First-principles data

Formula & Space group & System & Method & Result \\
\hline
orthorhombic Rh$_4$LaSr$_2$Sb$_3$ & C222 & Ru on the Rh site (RuRh) (site 1 of 3), 1 in 12 & HISS & density of states within about 0.4 eV of the Fermi energy 0.388 states/eV per atom \\
trigonal Cu$_5$Ni & P$\bar{3}$m1 & - & GGA-PBEsol & mean atomic volume 11 Å^3/atom \\
rhombohedral Ni$_4$CaO$_8$ & R$\bar{3}$m & Cl on the O site (ClO) (site 1 of 2), 1 in 16 & r²SCAN+rVV10 & M$_{tot}$ per cell 5 μB; largest local magnetic moment (spin contribution) 1.659 μB \\
monoclinic Cu$_3$O$_2$F$_2$(010) surface & P2$_1$/c & 6.0 Å film & HSE & average nearest-neighbor distance 1.877 angstrom; distance between the top and bottom atomic planes of the slab 4.674 angstrom; minimum interatomic distance 1.800 angstrom \\